First-principles data

| compound | system | theory | remark | core-level Mo 3d5/2 binding energy (from the Fermi level, calibrated to one measured line) [eV] | core-level Mo 3d5/2 binding-energy shift (relative to the substrate's own line) [eV] |
|---|---|---|---|---|---|
| bare Mo(110) surface | surface Mo atom (bonded to 10 Mo, and to 2 C of the adsorbate; 0.2 Å above the adsorbate-free surface's top heavy atom; one of 2 alike) beside intact adsorbed tricarbonyl(2,3-dimethylbutadiene)ruthenium, surface coverage 0.89 nm⁻² | PBEsol ΔSCF on r2SCAN+rVV10 geometries | its lab check passed, but had no case like this; at best metastable, as a reacted form is lower | 227.90 | 0.00 |